Simulation summary

DFT (r2SCAN) gives Li3N3Cl2 (C2/m, monoclinic) an ε(0) of 9.6.
hybrid DFT (HSE06) gives MgCN2 (R-3m, rhombohedral) an ε(0) of 8.6.
DFT (r2SCAN) gives TaNa5O5 (C2/c, monoclinic) an ε(0) of 7.0.
r²SCAN+rVV10 predicts that Be3Li2K2F10 (P2/c, monoclinic) has an ε(0) of 6.0.